Simulation summary

Q: What does LAK on r²SCAN geometries give for a Ga atom (bonded to 4 O at 1.83 to 1.90 Å) (the highest in coupling of 4 such) in a-InGaZnO4 at a low density of 5.53 g/cm³ (defect-free, quenched sample 2) (remark: such values missed their lab check; a learned potential made the glass)?
A: The ⁷¹Ga C_Q is 23.2 MHz.